Simulation summary

Compound  Space group  System  Theory  Remark  Result
Li3PO4  I-42m  -  WC  -  average electron effective mass 0.62 m0
TiVPtS$_{6}$  Cm  -2% biaxial strain parallel to (010)  HSE06+D3(BJ)  -  largest local spin magnetic moment μ$_{spin}$ 1.170 Bohr magnetons
MoCoIrGe  F$\bar{4}$3m  -  RPA@PBEsol  doubtful: it includes the strain energy of another functional's geometry  formation enthalpy 0.0 eV atom⁻¹
LaYSbP  R3m  -  HISS  -  C$_{33}$ 121.7 GPa; C$_{44}$ 59.59 GPa; Poisson's ratio (Hill) 0.237; longitudinal sound speed in the polycrystalline material 4.898 km/s; v$_{t}$ (polycrystal) 2.874 km/s; Θ$_{D}$ (elastic) 310.4 K